DFT results

orthorhombic Fe5Co6Si (100) (Immm) / r2SCAN / vacuum work function 4.89 eV
monoclinic Y4HfN5 (31-2) (C2/m) / r2SCAN / vacuum work function 1.79 eV
potarite (PdHg) (P4/mmm), (201) surface / r2SCAN / vacuum work function 4.48 eV
tetragonal V2W2IrPt3 (114) (I-4m2) / r2SCAN / vacuum work function 5.18 eV
tetragonal Th5AgIn2 (111) (I4/mcm) / r2SCAN / vacuum work function 3.47 eV
trigonal In2CrTe4 (0001) (P-3m1) / r²SCAN+rVV10 / vacuum work function 3.93 eV
rhombohedral Sc2Pd6B (10-11) (R-3m) / r2SCAN / vacuum work function 4.75 eV
FeCo2Zn (Fm-3m), (311) surface / r2SCAN / vacuum work function 4.21 eV
tetragonal FePt2Zn (213) (I4/mmm) / r2SCAN / vacuum work function 4.83 eV
rhombohedral Hf12N13 (31-42) (R-3) / r2SCAN / vacuum work function 2.10 eV
tetragonal ScPt2 (114) (I4_1/amd) / r2SCAN / vacuum work function 4.25 eV
MnP-type NiSi (011) (Pnma), non-spin-polarized / r2SCAN / vacuum work function 4.79 eV [measured: NiSi (Pnma): work function 4.82 eV]
tetragonal ordered Mg0.5Zn0.5Pt (112) (I4/mmm) / r2SCAN / vacuum work function 4.59 eV
hexagonal Mn3Ir (0001) (P6_3/mmc) / r2SCAN / vacuum work function 4.56 eV
MgTi6Ru7 (R-3), (3-1-21) surface / r2SCAN / vacuum work function 3.85 eV
hexagonal Ti5Si3C (10-12) (P6_3/mcm) / r2SCAN / vacuum work function 4.05 eV
orthorhombic RhPd4Ga2Ge (041) (Pbam) / r²SCAN+rVV10 / vacuum work function 4.96 eV
monoclinic KTaW2Te3 (20-1) (P2_1/m) / r²SCAN+rVV10 / vacuum work function 4.48 eV
cubic ordered K0.875Na0.125 (110) (Fm-3m) / r2SCAN / vacuum work function 2.28 eV
tetragonal KNiGa4Ge2 (001) (P4/mmm), non-spin-polarized / r2SCAN / vacuum work function 2.17 eV
monoclinic Ti3Al7 (510) (C2/m) / r2SCAN / vacuum work function 4.41 eV
tetragonal Mg3Pd4Si (103) (P4/mmm) / r2SCAN / vacuum work function 4.30 eV
orthorhombic Cu2S (011) (Cmcm) / r2SCAN / vacuum work function 4.65 eV
monoclinic Ta7N9 (40-3) (C2/m) / r2SCAN / vacuum work function 3.30 eV
Cu13O7 (C2/m), (001) surface / r²SCAN+U+rVV10 / vacuum work function 5.65 eV
hexagonal Hf5Sb4 (11-22) (P6_3/mcm) / r2SCAN / vacuum work function 3.90 eV
hexagonal Ti8Ga5N4 (0001) (P-6m2) / PBEsol / vacuum work function 4.21 eV
tetragonal Ba2Nb4O7 (001) (I4/mmm) / PBEsol / vacuum work function 1.31 eV
tetragonal CaCu2Si2 (101) (I4/mmm) / r2SCAN / vacuum work function 2.72 eV
orthorhombic TaNiPd4Au4 (010) (Cmmm), non-spin-polarized / r2SCAN / vacuum work function 5.09 eV
tetragonal TiPd4Zn3 (114) (I4/mmm) / r2SCAN / vacuum work function 4.61 eV
tetragonal ThPaN2 (210) (P4/mmm) / r2SCAN / vacuum work function 2.55 eV